Simulation summary

With r²SCAN+rVV10, we obtain for the reaction O-H* + HfCpCl3 → O-Hf(C5H5)Cl2* + HCl (HfCpCl3 = trichloro(cyclopentadienyl)hafnium) on a-Al2O3 (7.2 OH/nm²) (1.11 nm² supercell) (remark: not checked against measurements; one patch of a glass that a learned potential made; other bonds change too; the slab has a lower form) a reaction energy (from the separated reactants to the adsorbed products) of -1.19 eV, a reaction energy (from the separated reactants to the separated products) of -0.65 eV and a desorption energy of the gaseous product of 0.54 eV. With r²SCAN+rVV10, we obtain for the reaction Hf(NMe2)4 → Hf(NMe2)3* + NMe2* (Hf(NMe2)4 = tetrakis(dimethylamido)hafnium) on bare Ru(0001) (1.01 nm² cell) (remark: not checked against measurements) a reaction energy (from the separated reactants to the adsorbed products) of -3.94 eV. With r²SCAN+rVV10//rev-vdW-DF2, we obtain for cyclo[CH2CHCHCHCHCH]* decomposition to C6H6* and adsorbed atomic hydrogen on the (110) surface of tungsten (remark: not checked against measurements) a reaction energy (each species adsorbed separately) of -0.91 eV. Calculations on Al(CH3)2Cl* + ScCl3* -> Al(CH3)2Cl2* + ScCl2* on Al/Sc-terminated Al3Sc (111) with r²SCAN+rVV10//rev-vdW-DF2 (remark: this method puts whole depositions too far uphill) yield a reaction energy (each species adsorbed separately) of 1.08 eV. Calculations on the etch step (*Ge)2(*GeF)SiF + F2(g) → (*Ge)2SiF2 + *GeF2 (F2 breaking the Si-Ge dimer bond; Ge in place of three of the site's Si neighbours) on mono-F-terminated Si(100)-(2×1) (one F bonded to each dimer atom) (1.18 nm² surface cell) with HSE06-D3(BJ)//r²SCAN+rVV10 (remark: not checked against measurements) yield a reaction energy (from the separated reactants to the product) of -7.37 eV. Calculations on the dissociation of adsorbed HCOOH into adsorbed COOH and H on CO-precovered Rh(111) (6.0 CO per nm²) (surface cell area 1.01 nm²) with r²SCAN+rVV10//rev-vdW-DF2 (remark: not checked against measurements; the slab's lower magnetic state isn't used) yield a reaction energy (each species adsorbed separately) of -0.52 eV. Calculations on the dissociation of BHOCH(CH2N(CH3)2)(CH3)* into BOCH(CH2N(CH3)2)(CH3)* and H* on Cu(111) with optB88-vdW//rev-vdW-DF2 (remark: not checked against measurements) yield a reaction energy (each species adsorbed separately) of 0.06 eV. With rev-vdW-DF2, we obtain for the reaction SiOH* → OH* + Si* on Mo(111) (remark: not checked against measurements) a reaction energy (each species adsorbed separately) of -0.46 eV. Calculations on MoNCl_ads + H_ads → MoN_ads + HCl_ads on Mo2N(001) (β phase, Mo/N-terminated) with RPBE//rev-vdW-DF2 (remark: this method puts whole depositions too far uphill) yield a reaction energy (each species adsorbed separately) of 2.65 eV. With optB88-vdW//rev-vdW-DF2, we obtain for the reaction NH3* + O* → NH2* + OH* on Si-terminated NbSi2(10-12) (remark: not checked against measurements; the surface itself rearranges) a reaction energy (each species adsorbed separately) of -0.08 eV. With HSE06-D3(BJ)//r²SCAN+rVV10, we obtain for the reaction SiH2CH3* → SiH2* + CH3* (decomposition of an adsorbed fragment; the group's CH3 moves to a surface Si atom that is three or more bonds from its site, and its Si atom bonds to a surface Ge atom that is two bonds from its site) at the two atoms of one dimer (Si-SiH2CH3 and Si-H) on otherwise clean Si0.5Ge0.5(001)-2×1, strained to the lattice of Si (−2.0%) (2.36 nm² cell) (remark: not checked against measurements; one random arrangement of the alloy) a reaction energy (to the product, at the best site found) of -0.54 eV. With r²SCAN on r²SCAN+rVV10 geometries, we obtain for the reaction Se-Se + HF → Se-F + H-Se of one molecule with one Se-Se bond in amorphous phase of GeSe2 (at one 2.36 Å bond picked as typical, with the attacked Se bonded to 1 Se and 1 Ge, and the leaving Se to 1 Ge and 1 Se at an angle of 98° to the bond) (remark: the same calculation in r2SCAN+rVV10 missed its lab check on reaction energies; a learned potential made the glass; the attacked bond doesn't fully break) a reaction energy (from the free gas and the empty glass, negative if favourable) of 1.23 eV.